[r2SCAN] Pd6Ge2P (P3, trigonal): volume = 14.8 Å³ per atom